Calculated properties

At the TASK on r²SCAN geometries level, GaAs (F-43m) with Ti replacing 3.12% of the Ga atoms (6.9×10²⁰ cm⁻³) (non-SOC calculation, ordered array of charge-neutral dopants, undoped r2SCAN cell parameters, dopant point group -42m) (remark: not checked against measurements; another form is close in energy, and other methods may prefer it) shows a mean energy of the minority-spin Ti d level in the conduction band (above the valence band edge) of 2.47 eV, a bottom of the minority-spin Ti d level in the conduction band (above the valence band edge) of 1.95 eV, a top of the minority-spin Ti d level in the conduction band (above the valence band edge) of 2.87 eV, a filling of the minority-spin Ti d level in the conduction band of 0.0 % and a share on Ti of the minority-spin Ti d level in the conduction band of 51 %. At the DD-r²SCAN level, Al on Ge's site next to Al on Ge's site in rutile GeO2 (P42/mnm) (in its lowest form at each charge) (remark: the supercell may bias an open shell's anisotropy; not checked against measurements) shows a lowest principal value of the elastic dipole (positive if it expands the crystal) (charge 0) of -7.8 eV, a middle principal value of the elastic dipole (positive if it expands the crystal) (charge 0) of 2.3 eV and a highest principal value of the elastic dipole (positive if it expands the crystal) (charge 0) of 12.8 eV. According to r²SCAN+rVV10//rev-vdW-DF2, the H-transfer step from adsorbed CH3C(CH2)O to the Pt(111) surface, CH3C(CH2)O* → CH2C(CH2)O* + H* (remark: the same calculation in rev-vdW-DF2 missed its lab check) has an activation barrier from the adsorbed reactant of 0.61 eV. According to r2SCAN meta-GGA, C substituting for O complexed with a vacancy on the O sublattice in sapphire (Al2O3) (total spin moment of 1 μB in the -1 charge state and 0 μB in the -2 charge state, with a metastable structure in the -2 charge state) (remark: such barriers missed their lab check, and real ones can be far lower) has a classical capture barrier from the configuration-coordinate curves (electron capture at charge -1) of 0.22 eV, a Marcus capture barrier (electron capture at charge -1) of 0.25 eV and a Marcus capture barrier (hole capture at charge -2) of 2.32 eV.